DFT results

In4ZnCa5 (space group No. 123) was studied in HSE06, where its calculated band gap equals 0.00 eV.
Within r²SCAN, In2CaBa2Sb4 (space group No. 12) is found to have a calculated band gap of 0.00 eV.
A 2D slab of ordered MoSe1.75S0.25 (space group No. 160) (2 monolayers) was studied in HSE06+D3, where its calculated band gap equals 1.85 eV.
a (10-10)-oriented Bi2GaHf6 surface (space group No. 189) (film 6.6 angstroms in thickness) was studied in HSE12s, where its calculated band gap equals 0.00 eV.
A film with its surfaces parallel to the (001) planes of NiTi3 (thickness ≈ 8 Å, Fe substituted for the outermost Ni) was studied in r²SCAN, where its calculated band gap equals 0.00 eV.
A 2D slab of ThOI2 (space group No. 160) (layer count 1) was studied in HSE12, where its calculated band gap equals 2.86 eV.
The (101) surface of ZrTa2Al4 (space group I4/mmm) (8.4 Å film) was studied in r2SCAN+SOC, where its calculated band gap equals 0.00 eV.
a (001)-oriented NbHf4N4 surface (space group No. 87) (film 9.1 angstroms in thickness) was studied in HSEsol, where its calculated band gap equals 0.00 eV.